Task: estimate the r2SCAN+rVV10 result for a neutral S vacancy defect (Vac(S)) (site 5 of 5) in Pt5 S5 Se4 Te1 in P3m1, No. 156 (45-atom cell).
Answer: N(E) within ~0.4 eV of E_F 0.250 states/eV per atom

Q: What does DFT (LDA) give for the (100) facet of cadmium mercury telluride CdHg2Te3 in I-4m2, No. 119 (9.2 Å film) (remark: doubtful: it includes the strain energy of another functional's geometry)?
A: The surface energy is 0.29 J/m².